Computed values

Formula & Symmetry & System & Method & Remark & Result \\
\hline
Co$_{5}$Se$_{8}$ & No. 119 & neutral Se-on-Co antisite (Se$_\text{Co}$) (4-fold site), 26-atom cell & mBEEF & - & D(E) averaged from about 0.4 eV below to about 0.4 eV above E$_{F}$ 0.407 states/eV per atom \\
LaYRuCu & - & (110) film, about 7 Å thick, with Ag for the outermost Cu & GGA-PBEsol & - & D(E) averaged from about 0.2 eV below to about 0.2 eV above E$_{F}$ 0.723 states/eV per atom \\
monoclinic indium orthotantalate & - & Hg at the In position (Hg$_\text{In}$), 1 in 8 & GGA-PBEsol & - & total magnetization of the cell 1 Bohr magnetons; largest single-site spin moment (m$_{max}$) 0.213 Bohr magnetons \\
MnNi3 & I4/mmm & neutral Mn-on-Ni antisite (site 2 of 2), 32-atom cell, Mn-rich & MS1 & not the ground state; doubtful: it includes the strain energy of another functional's geometry & defect formation enthalpy ΔH$_{f}$ -0.12 eV \\
Nb$_{11}$ReAl$_{4}$ & No. 9 & far pair & r²SCAN & - & D(E) averaged from about 0.4 eV below to about 0.4 eV above E$_{F}$ 1.048 states/eV per atom \\
Fe$_{3}$CoPtNi & No. 38 & - & AM05 & - & D(E) averaged from about 0.4 eV below to about 0.4 eV above E$_{F}$ 1.115 states/eV per atom; degree of spin polarisation around E$_{F}$ -22.21 %; largest single-site spin moment (m$_{max}$) 2.608 Bohr magnetons \\
Ti$_{3}$Cu$_{4}$ & No. 139 & Mg at the Ti position (Mg$_\text{Ti}$) (10-fold site), 1 in 15 & r²SCAN & - & substitutional energy 0.40 eV \\
Fe$_{2}$Co$_{3}$Pt$_{5}$ & No. 123 & - & HSE12 & - & D(E) averaged from about 0.2 eV below to about 0.2 eV above E$_{F}$ 0.329 states/eV per atom; degree of spin polarisation around E$_{F}$ -39.95 %; largest single-site spin moment (m$_{max}$) 3.509 Bohr magnetons \\
(11$\bar{2}$0) Cs$_{4}$BeP$_{2}$ surface & No. 166 & 14.9 Å film & r2SCAN+SOC & - & theoretical energy gap 0.89 eV \\
(100) Ta$_{2}$Nb$_{4}$CN$_{5}$ surface & No. 12 & 11.3 Å film & r²SCAN & - & theoretical energy gap 0.00 eV \\
Fr2Ag4Cu2TeS3 & Cm & - & r²SCAN & - & mass density 5.163 g cm⁻³; mean nearest-neighbor separation 2.500 angstrom; lattice constant a 16.62 angstrom; length of lattice vector b 5.968 angstrom; unit-cell parameter c 9.597 angstrom; β (conventional cell) 123.9 degrees \\
PtNi2Cu3 & P-6m2 & - & EAM (force field) & - & average volume per atom 11.9 A^3/atom \\